{"compound": "Ti2MnGa", "space_group": "P4/mmm", "system": "(101) surface, ending in Mn over Ti", "method": "r2SCAN", "work function [eV]": 4.0}
{"compound": "alpha-Hf", "system": "(10-11)-oriented surface, top layer Hf, then Hf", "method": "r2SCAN", "work function [eV]": 3.9, "experiment": "Hf (P63/mmc): work function 3.53 eV (thermionic)"}
{"compound": "fluorite-type PtAl2", "space_group": "Fm-3m", "system": "(110)-oriented surface, top layer half a layer of PtAl2, then PtAl2", "method": "r2SCAN", "work function [eV]": 4.4}
{"compound": "BaIr2Si2", "space_group": "P21/c", "system": "(110)-oriented surface, top layer Ba, then BaSi", "method": "r2SCAN", "work function [eV]": 2.6}
{"compound": "VFe2B4", "space_group": "Immm", "system": "(011)-oriented surface, top layer half a layer of V, then Fe", "method": "r2SCAN", "work function [eV]": 4.1}
{"compound": "pyrochlore Yb2Ru2O7", "system": "(110)-oriented surface, top layer 2 O, then YbRu", "method": "r2SCAN", "work function [eV]": 4.2}
{"compound": "GdIn3", "space_group": "Pm-3m", "system": "(110)-oriented surface, top layer half a layer of In, then GdIn", "method": "r2SCAN", "work function [eV]": 3.9}
{"compound": "KV4O10", "space_group": "Cmcm", "system": "(021)-oriented surface, top layer 2 O (out of 3 O), then V", "method": "r2SCAN", "work function [eV]": 5.0}
{"compound": "Zr3GaN", "space_group": "Cmcm", "system": "(010)-oriented surface, top layer 2 Ga, then 2 Zr", "method": "r2SCAN", "work function [eV]": 4.4}
{"compound": "ScS", "space_group": "P63/mmc", "system": "(10-11)-oriented surface, top layer Sc, then S", "method": "r2SCAN", "work function [eV]": 3.0}
{"compound": "NbSe5", "space_group": "Cmcm", "system": "(041)-oriented surface, top layer Se, then Se, Se, Nb, Se, 2 Se, Se and 2 Se", "method": "r2SCAN+rVV10", "work function [eV]": 4.5}
{"compound": "SrLaPd4In2", "space_group": "P-6m2", "system": "(0001)-oriented surface, top layer Pd, then In", "method": "r2SCAN", "work function [eV]": 4.2}